DFT results

We ran PBEsol on AsPO₄ (Cmcm) and found that its electron band mass is 1.15 m₀.
We ran LDA on Ag2CdSiSSe3 (Cm) (remark: doubtful: the gap is so narrow that the bands may be inverted) and found that its electron band mass is 0.08 m₀.
When MgCdO2 (I-42d) is calculated with r2SCAN, the electron band mass is 0.27 m₀.
When K₄NaLi₃S₂Se₂ (Fmm2) is calculated with r²SCAN+SOC, the electron band mass is 0.32 m₀.
When Y₂Tl₂Te₃S (Cm) is calculated with LDA, the electron band mass is 0.74 m₀.
We ran rVV10 on BaPb₂I₆ (R3̄m) and found that its electron band mass is 0.35 m₀.
We ran AK13 on MgHgS2 (Pmc21) and found that its electron band mass is 0.39 m₀.
When Mg₂Bi₂O₇ (C2/m) is calculated with HSE06, the electron band mass is 0.29 m₀.
When MgGa₂O₄ (Cmcm) is calculated with r²SCAN+rVV10, the electron band mass is 0.28 m₀.
When MgCd₅Se₂Te₄ (P3m1) is calculated with AM05, the electron band mass is 0.08 m₀.
When NaScTe2 (R-3m) is calculated with r2SCAN, the electron band mass is 0.62 m₀.
When CsRb₂NaF₄ (Imm2) is calculated with HSE06, the electron band mass is 0.52 m₀.
When AlGa₃S₄ (C2) is calculated with LDA, the electron band mass is 0.29 m₀.
We ran PBEsol on AuGaSe₂O₈ (C2/m) (remark: doubtful: two programs disagree under PBEsol) and found that its electron band mass is 0.73 m₀.
We ran AM05 on Sr₂CaSnTe₄ (P2/m) (remark: doubtful) and found that its electron band mass is 0.38 m₀.
When LiRuBr4 (I-4) is calculated with SCAN+rVV10, the electron band mass is 2.73 m₀.
We ran mTASK on LaHfSbO₆ (P312) and found that its electron band mass is 0.79 m₀.
When RbK2NaCl4 (P2/m) is calculated with rev-vdW-DF2, the electron band mass is 0.43 m₀.
When B₂NP (P4̄m2) is calculated with AK13, the electron band mass is 0.40 m₀.
When Cs₂Li₃H₅ (C2/m) is calculated with optB88-vdW, the electron band mass is 0.79 m₀.
When AgRhS₂ (R3m) is calculated with r2SCAN, the electron band mass is 0.28 m₀.
When Mg₂SnSiP₄ (I4̄) is calculated with PBEsol (remark: doubtful), the electron band mass is 0.59 m₀.
We ran r²SCAN+D3(BJ)-ATM on CsNaOsO4 (I-4) and found that its electron band mass is 4.30 m₀.
When CdHe2SnF6 (Fm-3m) is calculated with r2SCAN, the electron band mass is 0.49 m₀.
When In3GaSe2S2 (Cm) is calculated with LDA (remark: doubtful), the electron band mass is 0.22 m₀.
We ran HSE06 on Ba₂AuO₂Br (R3̄m) and found that its electron band mass is 0.63 m₀.
We ran r2SCAN on La₂YAlO₆ (R3̄) (remark: doubtful: two programs disagree under PBEsol) and found that its electron band mass is 2.97 m₀.
When NaAg₂BiBr₄Cl₂ (P1) is calculated with PBEsol, the electron band mass is 1.03 m₀.
When K₂BaW₂O₈ (R3̄m) is calculated with TPSS, the electron band mass is 0.51 m₀.
We ran SCAN on AlVO₄ (F4̄3m) and found that its electron band mass is 3.44 m₀.
When Ag3VTe4 (P-43m) is calculated with PBEsol (remark: doubtful), the electron band mass is 2.77 m₀.
When AgHg₂GaSe₂S₂ (Fmm2) is calculated with r2SCAN, the electron band mass is 0.05 m₀.